DFT results

Compound  Symmetry  Case  Functional  Remark  Isotropic component of the aluminum-27 hyperfine interaction [MHz]  ²⁷Al anisotropic hyperfine constant b (A∥ = a + 2b) [MHz]
AlN  -  substitutional Au on the Al site (Au$_{Al}$), charge +2, spin 1, about C3v symmetry, nucleus: Al with 4 N at 1.87 to 1.96 Å, 3.11 Å from the atom with the most spin, mean of 3 alike  DFT-HSE06  the isotropic part lacks core polarization  2.09  0.34
α-Al$_{2}$O$_{3}$  R$\bar{3}$c  substitutional Os on the Al site (Os$_{Al}$), charge 0, spin 1/2, about C3 symmetry, nucleus: Al with 6 O at 1.85 to 1.97 Å, 2.81 Å from the atom with the most spin, mean of 3 alike  DD-PBE0 on HSE06 geometries  the isotropic part lacks core polarization  4.39  0.69